{"formula": "the reaction Zn(N(CH3)2)(C2H5)* → Zn(N(CH3)2)* + C2H5* on Mo(110)", "xc": "optB88-vdW//rev-vdW-DF2", "remark": "this method puts whole depositions too far uphill", "reaction energy at infinite separation of the adsorbed species [eV]": -0.56}
{"formula": "gaseous Ru(OH)2⁺", "case": "cation of: dihydroxoruthenium", "xc": "ωB97M-V//ωB97X-D3(BJ)", "remark": "a ground state's spin is unsure", "multiplicity of the electronic ground state": 4}
{"formula": "hydroxylated w-ZnO(0001) with a bridging OH coverage of 5.6 nm⁻²", "case": "Si atom (in Cl3Si; bonded to 3 Cl, and to O of the surface) of reacted SiCl4 (split into Cl3Si (on O) and Cl (on Zn)), adsorbed at an areal density of 0.92/nm²", "xc": "r²SCAN on r²SCAN+rVV10 geometries", "remark": "the slab has an unscreened polarization field; other products may be lower", "ground-state QTAIM charge of Si [e]": 2.98, "Si Bader charge (core-hole state, incl. hole charge) [e]": 2.62, "screening electrons gained by the adsorbate with the core hole (Bader count, which overstates charge transfer)": 0.33}
{"formula": "amorphous InGaZnO4 generated with a cooling rate of 270 K/ps", "case": "H atom (neighbours Ga at 1.60 Å (which has 3 O), In at 1.98 Å (4 O); nearest O at 2.51 and 2.56 Å) at an O vacancy holding one H (charge -1; as H on metal; the missing O was bonded to 2 In, 1 Ga and 1 Zn; nearest metals Zn at 1.8 Å, In at 1.8 Å, Ga at 1.9 Å, In at 2.7 Å and Ga at 3.3 Å)", "xc": "HSE06 on r²SCAN geometries", "remark": "such values missed their lab check, which had only other elements; a learned potential made the glass; it may ionize in a larger cell; metals trap two of the electrons, and in HSE06 such forms are almost never as stable as charge +1; includes a lasting rearrangement of the glass", "²H quadrupole coupling C_Q (eQV_zz/h) [MHz]": 0.088, "ηQ": 0.12}
{"formula": "bare (001)-oriented monoclinic HfO2 surface", "case": "ordered monolayer of the carboxylic acid C5H10O2 (R-COOH → RCOO* + H*, R = butyl, H* on a surface anion)", "xc": "optB88-vdW on rev-vdW-DF2 geometries", "remark": "this kind of calculation missed its lab check; at one density or more, includes a rearrangement of the surface", "grafting density σ with the lower energy per molecule (tested at 2.53 and 3.79) [molecules/nm²]": 2.53}
{"formula": "AlMeCl2 adsorbed on bare NiAl(110)", "case": "undissociated, 1.08 molecules/nm²", "xc": "r²SCAN+rVV10", "remark": "this method missed its lab check; counts from the monomer, though the vapour can be largely dimers", "adsorption energy (negative if bound) [eV]": -1.67}
{"formula": "the aqueous equilibrium [Co(H2O)6]²⁺ + C3H2O4²⁻ ⇌ [Co(C3H2O4)(H2O)4] + 2 H2O", "case": "ligand, in any protonation state: malonate", "xc": "PBE0-D3(BJ)/SMD//B3LYP-D4 with 12 explicit outer waters", "remark": "the same calculation in ωB97M-V/SMD missed its lab check; the method's mean absolute error on like measurements is 2.2 log units", "log10 of the stability constant at 25 °C": 6.7}
{"formula": "[Fe(NH3)3(H2O)3]2+ = [Fe(NH3)3(OH)(H2O)2]+ + H+ (aqueous)", "xc": "ωB97M-V/SMD//B3LYP-D4 with 12 explicit outer waters", "remark": "this method missed its lab check; the method's mean absolute error on like measurements is 1.6 log units", "acid dissociation exponent at 25 °C": 8.1, "standard reaction free energy ΔG° at 25 °C [kJ/mol]": 46.4}
{"formula": "single NH3 molecule interacting with a perfect freestanding hexagonal SiO2 bilayer", "case": "physically adsorbed", "xc": "r²SCAN+rVV10", "max. atomic displacement (sheet) [Å]": 0.02, "net magnetic moment [μ_B]": 0.00}
{"formula": "Cu(110) with one Cu atom 1.2 Å below the surface replaced by Sb", "case": "structural relaxation displaces antimony from the site", "xc": "rev-vdW-DF2", "remark": "this method missed its lab check on pure metals", "substitutional incorporation energy (Sb source: gaseous SbH3 minus 3/2 H2, Cu sink: crystalline Cu) [eV]": -1.80, "E_seg (vs. equivalent site 3.7 Å deep, negative when this site is preferred) [eV]": -1.05}
{"formula": "tetragonal NbAs", "sg": "I4_1md", "case": "free-standing (001) slab, 1.77 nm thick,, asymmetric slab of 12 atomic layers, ordered N adlayer (8.3 atoms/nm²) on the Nb-terminated top surface, 300 K, transport along the higher-conductivity in-plane <100> direction", "xc": "RPBE on rescaled r²SCAN geometries", "remark": "not checked against measurements", "G_ball/W (ΔEF = -0.2 eV) [G₀/nm]": 9.37, "G_ball/W (ΔEF = -0.1 eV) [G₀/nm]": 9.02, "G_ball/W (ΔEF = +0.1 eV) [G₀/nm]": 5.22, "G_ball/W (ΔEF = +0.2 eV) [G₀/nm]": 4.61}
{"formula": "W adatom on a free-standing 1H-MoSe2 monolayer with two neighbouring V_Se2 column vacancies, top and bottom Se missing in each", "xc": "HSE06+rVV10 on r²SCAN+rVV10 geometries", "remark": "not checked against measurements; a trap on the path costs more to leave; leaving the opening costs more", "energy barrier for passing through the monolayer from the landing site [eV]": 0.83}
{"formula": "4H-SiC", "sg": "P6_3mc", "case": "Y substituting for Si, defects of charge -1 on quasi-cubic Si sites of the 4H lattice, mean over crystal directions, ignoring scattering by free carriers", "xc": "r²SCAN + T-matrix and Boltzmann transport", "remark": "this method missed its lab check on dopants that give free carriers; the defect's scattering is probably a little low", "lattice thermal conductivity κL (300 K, 1e17 defects/cm³) [W/(m K)]": 423, "lattice thermal conductivity κL (300 K, 1e18 defects/cm³) [W/(m K)]": 391, "phonon thermal conductivity at 300 K and a defect density of 1 × 10¹⁹ cm⁻³ [W/(m K)]": 303, "300 K lattice thermal conductivity at a defect density of 1E20 cm-3 [W/(m K)]": 158}
{"formula": "[Ga(C2O4)(H2O)4]⁺ in aqueous solution", "case": "octahedral, singlet, ligand bound by 2 carboxyl O; ligand, in any protonation state: oxalate", "xc": "B3LYP-D4/C-PCM with no outer waters", "length of the O–H bond to the most positive H atom [Å]": 0.974, "zero point energy EZP [kJ/mol]": 335.6, "coordination number of gallium": 6}
{"formula": "a-In–Ga–Zn–O with cation ratio In:Ga:Zn = 3:1:1", "case": "In atom (bonded to 5 O; 3.30 Å from the defect) at interstitial H (charge -1; as H on metal; nearest metals Zn at 1.7 Å, In at 1.9 Å, Zn at 2.3 Å, In at 2.7 Å and In at 3.3 Å)", "xc": "DFT-r2SCAN", "remark": "such values missed their lab check, which had only other elements; a learned potential made the glass; usually not the lowest form at this charge; includes a lasting rearrangement of the glass", "C_Q(¹¹⁵In) [MHz]": -228, "ηQ": 0.42}
{"formula": "wurtzite GaN", "sg": "P63mc", "case": "Ge on N's site, charge +1, spin 1, about C3v symmetry, nucleus: Ga with 4 N at 1.94 to 1.96 Å, 3.75 Å from the atom with the most spin, mean of 3 alike", "xc": "DD-PBE0 on HSE06 geometries", "remark": "the isotropic part lacks core polarization", "A_iso(⁶⁹Ga) [MHz]": -8.31, "dipolar hyperfine coupling T(⁶⁹Ga) (A∥ = A_iso + 2T) [MHz]": 0.25}
{"formula": "β-Si3N4", "sg": "P63/m", "case": "Si on N's site next to a vacancy of N, on the N site with 3 Si neighbours at a mean 1.73 Å and the N site with 3 Si neighbours at a mean 1.74 Å, net spin 1 μB at charge +1 and 0 μB at charge 0, in a metastable form at charge 0", "xc": "DFT-HSE06", "remark": "from an extrapolated curve; such barriers missed their lab check, and real ones can be far lower", "classical hole capture barrier at charge 0 from the configuration coordinate diagram [eV]": 0.40}
{"formula": "wurtzite AlN", "case": "Pd substituting for Al", "xc": "DFT-HSE06", "shortest Pd–N separation, defect charge -1 [Å]": 2.12, "Δr(Pd) from the lattice site, q = -1 [Å]": 0.06, "shortest Pd–N separation, defect charge -2 [Å]": 2.15, "Δr(Pd) from the lattice site, q = -2 [Å]": 0.28, "shortest Pd–N separation, defect charge -3 [Å]": 2.17, "Δr(Pd) from the lattice site, q = -3 [Å]": 0.37}
{"formula": "hydrogen-passivated (2×1) reconstruction of the silicon (001) surface, outside the reaction site", "case": "reaction GaCl3(g) → GaCl2* + Cl* (dissociative adsorption; GaCl2 goes to the Ge atom and Cl to the Si atom) at neighbouring atoms of two dimers in one row (bare Si and bare Ge), slab model with a 2.36 nm² lateral cell", "xc": "rev-vdW-DF2//r²SCAN+rVV10", "remark": "not checked against measurements", "overall reaction energy, from the separated reactants to the product [eV]": -2.81}
{"formula": "complexation of aqueous [Ti(OH)4(H2O)2] by H3PO4 to form [TiO(HPO4)(H2O)4] with loss of H2O", "case": "ligand, in any protonation state: phosphate", "xc": "r²SCAN-D4/SMD//B3LYP-D4 with 12 explicit outer waters", "remark": "not checked against measurements, and ωB97M-V/SMD's mean absolute error on binding constants is 1.8 log units", "log K value for the reaction at 25 °C": 4.5}
{"formula": "aluminum (111) surface, bare before adsorption, with 7.3 × 10¹⁴ Br atoms/cm² adsorbed", "case": "reaction HBr(g) → Br(surface) + 1/2 H2(g), periodic surface cell, 0.83 nm² in area", "xc": "r²SCAN+rVV10", "remark": "this method missed its lab check; a rebuilt layer, which a real surface needn't reach", "mean ΔE_rxn from zero up to this coverage [eV]": -1.38}
{"formula": "process ZrCl3(NSi2H6)(g) + e⁻ → ZrCl2(NSi2H6)⁺(g, rearranged) + Cl(g) + 2e⁻", "xc": "r²SCAN-D4//ωB97X-D3(BJ)", "remark": "not checked against measurements", "0 K thermochemical limit for the reaction [eV]": 11.43}
{"formula": "gas-phase dissociation Si(CH2tBu)F3⁺ (in loosely held pieces) → SiF3 + CH2tBu⁺ (rearranged)", "xc": "ωB97M-V//ωB97X-D3(BJ)", "remark": "not checked against measurements", "dissociation energy at 0 K [eV]": 0.90}
{"formula": "Ru", "sg": "P63/mmc", "case": "(20-21) surface, unreconstructed, terrace ending in a close pair of planes, vicinal to (10-10), second lowest-energy edge termination in PBEsol, whose least coordinated atom is Ru with 6 neighbours", "measured": "Ru (hcp, P63/mmc): work function 4.52 eV (photoelectric)", "xc": "r²SCAN+rVV10 on rescaled PBEsol geometries", "remark": "not checked against measurements", "E_vac − EF [eV]": 4.4}
{"formula": "oxygen vacancy in amorphous indium–gallium–zinc oxide (In:Ga:Zn atomic ratio 1:2:1)", "case": "S2 (171-atom structural model)", "xc": "DFT-HSE06", "remark": "a learned potential made the glass; not checked against measurements; corrected for the glass's own relaxation", "minimax barrier for long-range diffusion starting at the lowest-energy site, charge state +2 [eV]": 1.25}
{"formula": "a-In–Ga–Zn–O with cation ratio In:Ga:Zn = 5:1:6", "case": "Ga atom (bonded to 4 O; 3.99 Å from the defect) at an O vacancy (charge 0; the missing O was bonded to 2 In and 1 Ga; nearest metals Ga at 1.5 Å, In at 1.8 Å, Zn at 3.2 Å, In at 3.3 Å and Zn at 3.4 Å)", "xc": "DFT-r2SCAN", "remark": "not checked against measurements; a learned potential made the glass; includes a lasting rearrangement of the glass; with the core hole its sign may differ", "initial-state gallium 1s core-electron binding energy minus its mean value in the film without defects [eV]": 0.02, "Ga 1s binding energy shift in the initial-state approximation, relative to the same atom without the defect [eV]": -0.18}
{"formula": "aqueous cleavage of the Si-O bond of Si(OH)3-OAl(OH)3⁻ (a cluster model of a silicate of Al) by water (helped by H3PO4)", "case": "explicit solvation by 3 further H2O, 1 mol dm⁻³ etchant, by an associative mechanism", "xc": "r²SCAN-D4/SMD//B3LYP-D4", "remark": "this method missed its lab check; in ωB97M-V/SMD it lies below a neighboring minimum, so is no barrier from that side; includes the metal's uptake of water; the metal may hold too few waters; forms with a further bridge, which can be much lower, were left out", "relative Gibbs energy of TS2 (hydrogen transfer, 25 °C, separated reactants as zero) [kJ/mol]": 37.8}
{"formula": "a-In–Ga–Zn–O with cation ratio In:Ga:Zn = 2:2:1", "case": "10 non-hydroxyl O atoms (those within 4 Å of the defect) at interstitial H (charge +1; as a hydroxyl; nearest metals In at 2.6 Å, Ga at 2.6 Å, In at 2.7 Å, Ga at 2.7 Å and Ga at 3.0 Å)", "xc": "DFT-r2SCAN", "remark": "not checked against measurements; a learned potential made the glass; without the cell's charged background, about 0.2 eV higher per unit of positive charge", "initial-state ⟨EB(defect) − EB(no defect)⟩ for the O 1s level of the same atoms [eV]": 0.20}
{"formula": "*CH3C → *CH2C + *H on the Al/Rh-terminated RhAl(110) facet", "xc": "rev-vdW-DF2", "remark": "this method missed its lab check", "forward activation barrier from the adsorbed reactant [eV]": 0.63}
{"formula": "CHCOH* on Rh(111)", "xc": "rev-vdW-DF2", "remark": "this method missed its lab check", "adsorption energy E_ads (negative = bound) [eV]": -3.49, "E_form (ref. CH4(g), H2O(g), H2(g)) [eV]": 2.01}
{"formula": "gas-phase electron-impact dissociative ionization e + NH2I → NHI⁺ + H + 2e", "xc": "PBE0-D3(BJ)//ωB97X-D3(BJ)", "remark": "not checked against measurements; a ground state's spin is unsure", "0 K thermochemical limit for the reaction [eV]": 13.41}
{"formula": "hydrogen-occupied oxygen vacancy (one H) in a-In-Ga-Zn-O, metal atomic ratio In:Ga:Zn = 3:2:1", "case": "charge +1, with H bonded to In at 1.89 Å, In at 2.15 Å, In at 2.32 Å, In at 2.44 Å, and 2.56 Å from the nearest O", "xc": "DFT-r2SCAN", "remark": "a learned potential made the glass; this method's wavenumbers just missed their lab check", "largest harmonic wavenumber of the hydrogen vibrations [cm^-1]": 1330, "net Bader charge of H [e]": -0.50}